DFT results

Within r²SCAN, Ta substituting for Si at the Σ11 (113)[1-10] symmetric tilt grain boundary in fluorite CoSi2 (substituting for Si 1.4 Å from the boundary plane, one solute atom per 0.94 nm²) (remark: not checked against measurements) is found to have a segregation energy from a substitutional site in bulk CoSi2 (negative if bound) of -0.38 eV.